First-principles data

1. B2C18O4F12 (P21/c), interstitial Ni: r²SCAN+rVV10, against HSE06's band edges donor ionization energy ΔE_D from the conduction band edge 0.34 eV, distance of the deepest charge transition level from the closer band edge 0.34 eV
2. δ′-SrSiO3, P interstitial: r²SCAN, against HSE06's band edges donor ionization energy ΔE_D from the conduction band edge 3.06 eV, E_A − E_V 4.25 eV, distance of the deepest charge transition level from the closer band edge 3.21 eV